the reaction Ir(MeCp)(chd)* + O* → Ir(cyclo[CH2CHCHCHCHCH])(MeCp)* + OH* on Ir(111) precovered with 7.4 O per nm² (1.61 nm² cell, chd: 1,3-cyclohexadiene) was studied in harmonic transition-state theory on optB88-vdW//rev-vdW-DF2 (remark: the same calculation in rev-vdW-DF2 missed its lab check on clean surfaces' barriers; an adsorbed state may be short-lived; the barrier may be too high, as the path starts above the reactants' lowest state; may be too fast, as any rise to the separated fragments isn't counted), where its log10 of the forward rate constant in s⁻¹ (200 °C, per site at unit coverages) equals 6.2, its log10 of the forward rate constant in s⁻¹ (300 °C, per site at unit coverages) equals 7.6 and its log10 of the forward rate constant in s⁻¹ (400 °C, per site at unit coverages) equals 8.5. Within harmonic transition-state theory on optB88-vdW//rev-vdW-DF2, the reaction HCOOH* → COOH* + H* on Mo(110) precovered with 6.2 O per nm² (1.12 nm² cell) (remark: the same calculation in rev-vdW-DF2 missed its lab check on clean surfaces' barriers; the layer rearranges into a higher form than its reference, and a lower one may exist; the barrier may be too high, as the path starts above the reactants' lowest state) is found to have a log10 of the forward rate constant in s⁻¹ (200 °C) of 9.9, a log10 of the forward rate constant in s⁻¹ (300 °C) of 10.5 and a log10 of the forward rate constant in s⁻¹ (400 °C) of 11.0.